Formula; Case; Method; Remark; Result
gas-phase reaction AlH2(dmap) → AlH(CH3N(CH3)CH2CH(CH2)O) + H2; dmap: 1-dimethylamino-2-propoxide; r²SCAN-D4//PBE0-D3(BJ); the same calculation in ωB97M-V missed its lab check on main-group barriers; activation enthalpy at 298 K (one step) 235.1 kJ/mol
exchange reaction NbBr5(g) + Si2H6(g) → NbHBr4(g) + SiH3SiH2Br(g); -; r²SCAN-D4//ωB97X-D3(BJ); not checked against measurements; enthalpy of activation at 298 K (singlet pathway, from separated reactants) 65.7 kJ/mol
gas-phase reaction MoOCl4 + cyclo[OSiH2OSiH2] → MoO(OSiH2OSiH2Cl)Cl3; "second reactant: a molecular model of a siloxane ring of two Si; surface modeled: silica"; PBE0-D3(BJ)//ωB97X-D3(BJ); not checked against measurements; enthalpy of activation at 298 K (singlet pathway, from separated reactants) -28.9 kJ/mol
gas-phase reaction Al(OEt)3 + NH3 → Al(NH2)(OEt)2 + EtOH; -; ωB97M-V//PBE0-D3(BJ); "not checked against measurements; the saddle lies below the separated products; the reactants first form a complex; the barrier from the reactants' complex may be much higher"; "enthalpy of activation at 298 K (one step, relative to separated reactants) -35.2 kJ/mol; Gibbs free energy of activation at 298 K and 1 bar (one step, relative to separated reactants) 13 kJ/mol; Gibbs free energy of activation at 500 K and 1 bar (one step, relative to separated reactants) 46 kJ/mol; Gibbs free energy of activation at 700 K and 1 bar (one step, relative to separated reactants) 78 kJ/mol"
gas-phase oxidative addition CoCp(CO) + CH3OH → CoH(CH3O)Cp(CO); -; PBE0-D3(BJ)//ωB97X-D3(BJ); the same calculation in ωB97M-V missed its lab check on activation energies; enthalpy of activation at 298 K (singlet pathway, from separated reactants) 102.7 kJ/mol
gas-phase reaction Al(CH3CH(CH2)CH3)2(CH3) → Al(CH3CH(CH2)CH3)(CH3)2 + CH3CHCH2; -; PBE0-D3(BJ); the same calculation in ωB97M-V missed its lab check on main-group barriers; "activation enthalpy at 298 K (one step) 143.2 kJ/mol; ΔS‡(298 K, 1 bar), single step -17 J/(mol K)"
the gas-phase protolysis Si(CH3)3(N(CH3)2) + N2H4 → Si(CH3)2(N(CH3)2)(NHNH2) + CH4; -; PW6B95-D3(BJ)//ωB97X-D3(BJ); the same calculation in ωB97M-V missed its lab check on activation energies; enthalpy of activation at 298 K (singlet pathway, from separated reactants) 188.3 kJ/mol
gas-phase reaction Si(OtBu)4 + H2O → Si(OH)(OtBu)3 + tBuOH; -; r²SCAN-D4//PBE0-D3(BJ); "not checked against measurements; the barrier from the reactants' complex may be much higher"; enthalpy of activation at 298 K (one step, relative to separated reactants) 117.8 kJ/mol
gas-phase reaction BH2(NHtBu) → BH2(NH2) + Me2C=CH2; -; ωB97M(2)//PBE0-D3(BJ); not checked against measurements; enthalpy of activation at 298 K (one step) 340.8 kJ/mol
exchange reaction MoCl5(g) + SiH(CH3)3(g) → MoHCl4(g) + SiCl(CH3)3(g); -; r²SCAN-D4//ωB97X-D3(BJ); not checked against measurements; H(TS) − H(separated reactants) at 298 K on the doublet (S = 1/2) surface 19.2 kJ/mol
gas-phase reaction ZnCl(OiPr) → ZnCl(OH) + propene; -; r²SCAN-D4//PBE0-D3(BJ); not checked against measurements; enthalpy of activation at 298 K (one step) 227.3 kJ/mol
gas-phase reaction Hf(CH3)2Cp2 + SiCl(OSiH3)3 → Hf(CH3)Cp2Cl + Si(CH3)(OSiH3)3; "second reactant: a molecular model of a chloride; surface modeled: silica"; PW6B95-D3(BJ)//ωB97X-D3(BJ); "not checked against measurements; part of the path wasn't followed, so the barrier may be higher"; enthalpy of activation at 298 K (singlet pathway, from separated reactants) 97.1 kJ/mol
gas-phase reaction MoOCl4 + Si(OH)(OSiH3)3 → MoO(OH)Cl3 + SiCl(OSiH3)3; "second reactant: a molecular model of a lone silanol; surface modeled: silica"; PBE0-D3(BJ)//ωB97X-D3(BJ); not checked against measurements; enthalpy of activation at 298 K (singlet pathway, from separated reactants) 50.5 kJ/mol
gas-phase reaction PI3 + NH3 → PI2(NH2) + HI; -; CCSD(T)//PBE0-D3(BJ); "not checked against measurements; the barrier from the reactants' complex may be much higher"; enthalpy of activation at 298 K (one step, relative to separated reactants) 35.5 kJ/mol
the gas-phase reaction SnH3Et → SnH4 + C2H4; -; CCSD(T)//PBE0-D3(BJ); not checked against measurements; enthalpy of activation at 298 K (one step) 354.5 kJ/mol
the gas-phase reaction Al(CH3)BrCl → AlCl + CH3Br; -; optB88-vdW//PBE0-D3(BJ); the same calculation in ωB97M-V missed its lab check on main-group barriers; activation enthalpy at 298 K (one step) 362.0 kJ/mol
the gas-phase reaction Zr(N(CH3)2)4 + Si(NH2)4 → Zr(NHSi(NH2)3)(N(CH3)2)3 + HN(CH3)2; "second reactant: a molecular model of an amino group; surface modeled: silicon nitride"; r²SCAN-D4//ωB97X-D3(BJ); "not checked against measurements; another of the model's groups binds in the highest saddle, which may lie too low"; enthalpy of activation at 298 K (singlet pathway, from separated reactants) -22.9 kJ/mol
gas-phase reaction Sn(OEt)4 → SnH(OEt)3 + MeCHO; -; PBE0-D3(BJ); not checked against measurements; "enthalpy of activation at 298 K (one step) 183.4 kJ/mol; one-step activation entropy at 298 K and 1 bar -8 J/(mol K)"
the gas-phase reaction GaH3 + HF → GaH2F + H2; -; PBE0-D3(BJ); "not checked against measurements; the barrier from the reactants' complex may be much higher"; "enthalpy of activation at 298 K (one step, relative to separated reactants) 9.5 kJ/mol; entropy of the transition state relative to the separated reactants at 298 K and 1 bar, single step -123 J/(mol K)"
Ni(dmap)2 + H → Ni(CH3N(CH3)CH2CH(CH2)O)(dmap) + H2 abstraction channel in the gas phase; dmap: 1-dimethylamino-2-propoxide; ωB97M-V//ωB97X-D3(BJ); "this method missed its lab check on activation energies; spin-contaminated"; H(TS) − H(separated reactants) at 298 K on the doublet (S = 1/2) surface 38.8 kJ/mol
gas-phase reaction Si(CH3)2(N(CH3)2)2 + SiH(NH2)3 → SiH(CH3)2(N(CH3)2) + Si(NH2)3(N(CH3)2); "second reactant: a molecular model of a hydride on nitride; surface modeled: silicon nitride"; r²SCAN-D4//ωB97X-D3(BJ); not checked against measurements; enthalpy of activation at 298 K (singlet pathway, from separated reactants) 85.9 kJ/mol
gas-phase reaction SeMe2 + H2O → SeMe(OH) + CH4; -; CCSD(T)//PBE0-D3(BJ); "not checked against measurements; the barrier from the reactants' complex may be much higher"; enthalpy of activation at 298 K (one step, relative to separated reactants) 357.2 kJ/mol
gas-phase reaction SiCl3(StBu) → SiCl3(SH) + Me2C=CH2; -; ωB97M-V//PBE0-D3(BJ); not checked against measurements; "enthalpy of activation at 298 K (one step) 178.4 kJ/mol; ΔG^‡ for one step at 298 K, 1 bar 172 kJ/mol; ΔG^‡ for one step at 500 K, 1 bar 169 kJ/mol; ΔG^‡ for one step at 700 K, 1 bar 167 kJ/mol"
gas-phase reaction Ag(NEt2) → Ag(NHEt) + C2H4; -; r²SCAN-D4//PBE0-D3(BJ); "not checked against measurements; the program warned about an electronic state"; enthalpy of activation at 298 K (one step) 189.0 kJ/mol